Simulation summary

crystal & space group & system & method & remark & result \\
\hline
atomic O adsorbed on Al/Rh-terminated RhAl(110) & - & - & rev-vdW-DF2 & - & net Bader charge on the adsorbate -1.48 e; work function change on adsorption (one adsorbate per 1.01 nm²) 0.04 eV; highest harmonic wavenumber of the adsorbate 520 cm-1 \\
β-Si3N4(0001) with 6.0 NH2 and 6.0 NH per nm² & - & etch step (*N)2(*NH)Si(NH2) + HF(g) → (*N)(*NH)SiF(NH2) + *NH (HF breaking the Si-N back bond (to *N), with a neighbouring group of the surface as the proton's relay), 1.50 nm² cell & RPBE//r²SCAN+rVV10 & r2SCAN+rVV10 missed its lab check on barriers & activation barrier (from the adsorbed state) 2.07 eV; transition-state energy (relative to the separated reactants) 1.63 eV \\
YGa$_6$ & P4/nbm, no. 125 & DFT-r2SCAN optimised crystal structure & HSE06 hybrid DFT & - & mean Fermi velocity 11.9 ×10⁵ m/s \\
bare molybdenum(110) & - & reaction Mo(CO)6 → Mo(CO)5* + CO* at a full inhibitor layer of hexafluoroacetylacetone (enol) (bound by Hhfac → C5HO2F6* + ½ H2; 2.6 per nm²), slab cell with a surface area of 1.54 nm² & r²SCAN+rVV10 & the inhibitors move aside, over an unknown barrier & Bader charge of the reacting C atom at the transition state -0.05 e \\
diamond cubic Si & Fd-3m & B on Si's site next to Te on Si's site, charge 0, Cs but nearly C3v symmetry & HSE06 at r²SCAN's lattice & - & mean distance from B to 3 Si neighbours (for the defect's B, 64-site cell, one k-point) 2.072 Å \\
the gas-phase dissociative ionization e⁻ + CHFClI → CFClI + H⁺ + 2 e⁻ & - & - & r²SCAN-D4//ωB97X-D3(BJ) & - & thermochemical threshold energy at 0 K 17.41 eV \\
clean α-Al$_2$O$_3$(0001) & - & Si atom (bonded to 3 Cl and Si; one of 2 alike) of intact adsorbed Si2Cl6, surface coverage 0.73 nm⁻² & PBEsol ΔSCF on r²SCAN+rVV10 geometries & not checked against measurements; at best metastable, as a reacted form is lower & core-level Si 2p3/2 binding-energy shift (relative to Si bonded to 3 Cl and Si in gaseous Si2Cl6) -0.09 eV \\
gaseous Fe(dmae)3 & - & dmae: 2-dimethylaminoethoxo & PBE0-D3(BJ) & - & energy of the quartet relative to the sextet 58.9 kJ/mol \\
Si on Ti's site in amorphous Ti42Si8N50 & - & mean over sites & r2SCAN meta-GGA & not checked against measurements; a learned potential made the glass & substitution energy (against bulk Si and bulk Ti) 1.98 eV \\
D011 Al$_3$Ni & - & monocrystalline with (001) top facet, current flow along [100], zero surface specularity & r²SCAN + a Boltzmann size-effect model & not checked against measurements; its bulk resistivity comes from a calculation that missed its lab check & thin-film resistivity at 295 K (5 nm thick) 29.1 μΩ cm; thin-film resistivity at 295 K (10 nm thick) 22.1 μΩ cm; thin-film resistivity at 295 K (20 nm thick) 18.1 μΩ cm \\
α-quartz silica & - & substitutional Ir on the Si site (IrSi), charge +2, spin 1/2, about C2 symmetry, nucleus: O with 1 Si at 1.74 Å and 1 Ir at 1.77 Å, 1.77 Å from the atom with the most spin, mean of 2 alike & PBEsol on HSE06 geometries & - & isotropic ¹⁷O hyperfine coupling a -3.44 MHz; axial ¹⁷O hyperfine coupling b (A∥ = a + 2b) -19.2 MHz; quadrupole coupling eQVzz/h of ¹⁷O -6.23 MHz; net spin on the atom (in its Voronoi cell) 0.109 electrons \\
Ruddlesden–Popper (RP) compound Sr$_5$Ti$_4$O$_{13}$ & - & (001) film at -0.5% biaxial strain, space group Ccce, the ideal Ruddlesden-Popper cell's axes a ≤ b & DFT (PBEsol) & the same calculation in PBEsol on the r2SCAN+rVV10 structure missed its lab check & optical permittivity along a 5.88; optical permittivity along b 5.88; optical permittivity along c 5.66 \\
gaseous RuO3F2 & - & name: difluorotrioxoruthenium & ωB97X-D3(BJ) & - & zero-point energy 0.350 eV; lowest harmonic wavenumber 106 cm-1; highest harmonic wavenumber 1074 cm-1 \\
ferroelectric LiNbO3 & R3c & Al on Li's site & r²SCAN with HSE06 band edges + a polaron self-interaction correction & such peaks were too low in GaN & emission peak if radiative (hole capture at charge +1) 3.82 eV \\
gaseous GaCl2(NMe3)⁻ & - & singlet, anion of: dichloro(trimethylamine)gallium & ωB97X-D3(BJ) & - & Ga-Cl distance (center to ligand) 2.430 Å; Ga-N distance 2.561 Å; Cl-Ga-Cl angle 99 degrees; Cl-Ga-N angle 85 degrees \\
bare CoSi2(111), ending in a Si-Co-Si trilayer & - & surface Si atom (bonded to 2 Co and 3 Si, and to F of the adsorbate; level with the adsorbate-free surface's top heavy atom) beside reacted F2 (split into 2 × F (on Si)), coverage 0.91 per nm² & r²SCAN+rVV10 & other products may be lower & shortest bond length Si-Co 2.22 Å; longest bond length Si-Co 2.25 Å; shortest bond length Si-Si 2.55 Å; longest bond length Si-Si 2.60 Å; bond length Si-F (to the adsorbate) 1.60 Å \\